DFT results

With ωB97X-D3(BJ), we obtain for gaseous RuO2(OH) (name: hydroxodioxoruthenium) a Hirshfeld charge on the Ru atom of 0.75 e, a Hirshfeld charge on each lone O on the central Ru of -0.29 e, a Hirshfeld charge on the hydroxo ligand of -0.17 e, a Hirshfeld spin population on the Ru atom of 0.68, a Hirshfeld spin population on each lone O on the central Ru of 0.11 and a Hirshfeld spin population on the hydroxo ligand of 0.11.

Calculations on gaseous RuCl(NH2)⁻ (quartet, anion of: amidochlororuthenium) with ωB97X-D3(BJ) yield a Hirshfeld charge on the Ru atom of -0.10 e, a Hirshfeld charge on the Cl atom of -0.50 e, a Hirshfeld charge on the amido ligand of -0.40 e, a Hirshfeld spin population on the Ru atom of 2.73, a Hirshfeld spin population on the Cl atom of 0.12 and a Hirshfeld spin population on the amido ligand of 0.15.

With ωB97X-D3(BJ), we obtain for gaseous Ru(dmbd)(CO)2⁺ (doublet, cation of: dicarbonyl(2,3-dimethylbutadiene)ruthenium) a Hirshfeld charge on the Ru atom of 0.39 e, a Hirshfeld charge on the 2,3-dimethylbutadiene ligand of 0.43 e, a Hirshfeld charge on each carbonyl ligand of 0.09 e, a Hirshfeld spin population on the Ru atom of 0.96, a Hirshfeld spin population on the 2,3-dimethylbutadiene ligand of 0.02 and a Hirshfeld spin population on each carbonyl ligand of 0.01.

With ωB97X-D3(BJ), we obtain for gaseous RuH2(PF3)2 (name: dihydridobis(trifluorophosphine)ruthenium) a Hirshfeld charge on the Ru atom of 0.14 e, a Hirshfeld charge on each H atom of -0.06 e and a Hirshfeld charge on each trifluorophosphine ligand of -0.01 e.

With ωB97X-D3(BJ), we obtain for gaseous Ru(cod)(CO)3⁻ (doublet, rearranged, anion of: tricarbonyl(1,5-cyclooctadiene)ruthenium) a Hirshfeld charge on the Ru atom of 0.22 e and a Hirshfeld spin population on the Ru atom of 0.52.

Calculations on gaseous RuMeCl3 (name: trichloro(methyl)ruthenium) with ωB97X-D3(BJ) (remark: a ground state's spin is unsure) yield a Hirshfeld charge on the Ru atom of 0.51 e, a Hirshfeld charge on the methyl ligand of -0.03 e and a Hirshfeld charge on each Cl atom of -0.16 e.

Calculations on gaseous RuCl3 (name: ruthenium trichloride) with ωB97X-D3(BJ) yield a Hirshfeld charge on the Ru atom of 0.49 e, a least positive Hirshfeld charge on one Cl atom of -0.19 e, a most positive Hirshfeld charge on one Cl atom of -0.12 e, a Hirshfeld spin population on the Ru atom of 2.32 and a Hirshfeld spin population on each Cl atom of 0.23.

Calculations on gaseous Ru(allyl)I (name: (allyl)iodoruthenium) with ωB97X-D3(BJ) yield a Hirshfeld charge on the Ru atom of 0.39 e, a Hirshfeld charge on the allyl ligand of -0.07 e, a Hirshfeld charge on the I atom of -0.32 e, a Hirshfeld spin population on the Ru atom of 1.93, a Hirshfeld spin population on the allyl ligand of 0.01 and a Hirshfeld spin population on the I atom of 0.06.

With ωB97X-D3(BJ), we obtain for gaseous RuMe4 (name: tetramethylruthenium) a Hirshfeld charge on the Ru atom of 0.50 e and a Hirshfeld charge on each methyl ligand of -0.13 e.

With ωB97X-D3(BJ), we obtain for gaseous RuCpMe(CO)2⁺ (doublet, cation of: dicarbonyl(cyclopentadienyl)(methyl)ruthenium) a Hirshfeld charge on the Ru atom of 0.44 e, a Hirshfeld charge on the cyclopentadienyl ligand of 0.34 e, a Hirshfeld charge on the methyl ligand of -0.02 e, a Hirshfeld charge on each carbonyl ligand of 0.12 e, a Hirshfeld spin population on the Ru atom of 0.64 and a Hirshfeld spin population on the cyclopentadienyl ligand of 0.17.

Calculations on gaseous RuBr2(CO)3⁻ (doublet, anion of: dibromotricarbonylruthenium) with ωB97X-D3(BJ) yield a Hirshfeld charge on the Ru atom of 0.21 e, a Hirshfeld charge on each Br atom of -0.42 e, a least positive Hirshfeld charge on one carbonyl ligand of -0.14 e, a most positive Hirshfeld charge on one carbonyl ligand of -0.10 e, a Hirshfeld spin population on the Ru atom of 0.63 and a Hirshfeld spin population on each Br atom of 0.05.

Calculations on gaseous RuCl4 (name: ruthenium tetrachloride) with ωB97X-D3(BJ) (remark: a ground state's spin is unsure) yield a Hirshfeld charge on the Ru atom of 0.51 e and a Hirshfeld charge on each Cl atom of -0.13 e.

With ωB97X-D3(BJ), we obtain for gaseous Ru(OH)2⁻ (quartet, anion of: dihydroxoruthenium) a Hirshfeld charge on the Ru atom of -0.13 e, a Hirshfeld charge on each hydroxo ligand of -0.44 e, a Hirshfeld spin population on the Ru atom of 2.73 and a Hirshfeld spin population on each hydroxo ligand of 0.13.

Calculations on gaseous Ru(C2H4)(CO)2 (name: dicarbonyl(ethylene)ruthenium) with ωB97X-D3(BJ) yield a Hirshfeld charge on the Ru atom of 0.35 e, a Hirshfeld charge on the ethylene ligand of -0.15 e, a least positive Hirshfeld charge on one carbonyl ligand of -0.11 e and a most positive Hirshfeld charge on one carbonyl ligand of -0.09 e.

Calculations on gaseous Ru(OH)2⁺ (quartet, cation of: dihydroxoruthenium) with ωB97X-D3(BJ) (remark: a ground state's spin is unsure) yield a Hirshfeld charge on the Ru atom of 0.99 e, a Hirshfeld charge on each hydroxo ligand of 0.00 e, a Hirshfeld spin population on the Ru atom of 2.52 and a Hirshfeld spin population on each hydroxo ligand of 0.24.

With ωB97X-D3(BJ), we obtain for gaseous RuCl2⁻ (quartet, anion of: ruthenium dichloride) a Hirshfeld charge on the Ru atom of -0.06 e, a Hirshfeld charge on each Cl atom of -0.47 e, a Hirshfeld spin population on the Ru atom of 2.74 and a Hirshfeld spin population on each Cl atom of 0.13.

Calculations on gaseous Ru(OH)⁻ (quintet, anion of: hydroxoruthenium) with ωB97X-D3(BJ) (remark: a ground state's spin is unsure) yield a Hirshfeld charge on the Ru atom of -0.56 e, a Hirshfeld charge on the hydroxo ligand of -0.44 e, a Hirshfeld spin population on the Ru atom of 3.80 and a Hirshfeld spin population on the hydroxo ligand of 0.20.

Calculations on gaseous Ru(CO)3(CNMe)⁻ (doublet, anion of: tricarbonyl(methyl isocyanide)ruthenium) with ωB97X-D3(BJ) yield a Hirshfeld charge on the Ru atom of 0.07 e, a least positive Hirshfeld charge on one carbonyl ligand of -0.28 e, a most positive Hirshfeld charge on one carbonyl ligand of -0.26 e, a Hirshfeld charge on the methyl isocyanide ligand of -0.27 e, a Hirshfeld spin population on the Ru atom of 0.29 and a lowest Hirshfeld spin population on one carbonyl ligand of 0.11.

With ωB97X-D3(BJ), we obtain for gaseous Ru(C6H6)(cod)⁻ (doublet, anion of: (benzene)(1,5-cyclooctadiene)ruthenium) (remark: the ion is at best metastable) a Hirshfeld charge on the Ru atom of 0.39 e, a Hirshfeld charge on the benzene ligand of -0.61 e, a Hirshfeld charge on the 1,5-cyclooctadiene ligand of -0.78 e, a Hirshfeld spin population on the Ru atom of 0.07, a Hirshfeld spin population on the benzene ligand of 0.84 and a Hirshfeld spin population on the 1,5-cyclooctadiene ligand of 0.09.

With ωB97X-D3(BJ), we obtain for gaseous Ru(C2H4)(CO)2⁺ (doublet, cation of: dicarbonyl(ethylene)ruthenium) a Hirshfeld charge on the Ru atom of 0.55 e, a Hirshfeld charge on the ethylene ligand of 0.23 e, a least positive Hirshfeld charge on one carbonyl ligand of 0.09 e, a most positive Hirshfeld charge on one carbonyl ligand of 0.14 e, a Hirshfeld spin population on the Ru atom of 0.97 and a Hirshfeld spin population on the ethylene ligand of 0.02.